First-principles data

1. Mg13BeSn13SiP28 in P1, triclinic: r2SCANh mass density 3.39 g/cm^3, signed distance to the hull of all other phases (positive above) 14 meV atom⁻¹
2. Zr3Ga in Pmma, orthorhombic: r2SCAN meta-GGA mass density 6.92 g/cm^3, signed distance to the hull of all other phases (positive above) 75 meV atom⁻¹, cohesion energy 5.30 eV/atom, N(EF) 0.81 per eV per atom
3. TiTaGeSi3 in C2, monoclinic: r2SCAN meta-GGA mass density 7.30 g/cm^3, signed distance to the hull of all other phases (positive above) 69 meV atom⁻¹, cohesion energy 5.51 eV/atom, N(EF) 0.22 per eV per atom
4. OsSb2Se in P21/c: DFT (PBEsol) mass density 9.10 g/cm^3, signed distance to the hull of all other phases (positive above) 49 meV atom⁻¹, N(EF) 0.01 per eV per atom
5. B37N35 in Pm, monoclinic: r2SCAN meta-GGA mass density 2.19 g/cm^3, signed distance to the hull of all other phases (positive above) 62 meV atom⁻¹, cohesion energy 6.79 eV/atom
6. CaHf2N2 in R-3m, rhombohedral: r2SCAN meta-GGA mass density 9.22 g/cm^3, signed distance to the hull of all other phases (positive above) 132 meV atom⁻¹, cohesion energy 6.28 eV/atom, N(EF) 0.54 per eV per atom
7. RhNbO4 in Cmmm, orthorhombic: r2SCAN meta-GGA mass density 6.45 g/cm^3, signed distance to the hull of all other phases (positive above) 51 meV atom⁻¹, cohesion energy 5.90 eV/atom
8. Ga6SbBr6Cl5 in C2, monoclinic: rev-vdW-DF2 mass density 3.59 g/cm^3